Calculated properties

| Formula | Space group | Method | Result |
|---|---|---|---|
| MoCr4Ga | F-43m | r²SCAN | Fermi-level DOS projected onto Mo 4d orbitals (per eV per Mo atom) 0.35; Fermi-level DOS projected onto Cr 3d orbitals (per eV per Cr atom) 0.67; Fermi-level DOS projected onto Ga 4s orbitals (per eV per Ga atom) 0.016; Fermi-level DOS projected onto Ga 4p orbitals (per eV per Ga atom) 0.088 |
| trigonal Ca1 Ni2 P2 Y1 | P3̄m1 | r²SCAN | Fermi-level DOS projected onto Ca 3d orbitals (per eV per Ca atom) 0.13; Fermi-level DOS projected onto Y 4d orbitals (per eV per Y atom) 0.26; Fermi-level DOS projected onto Ni 3d orbitals (per eV per Ni atom) 0.34; Fermi-level DOS projected onto P 3p orbitals (per eV per P atom) 0.20 |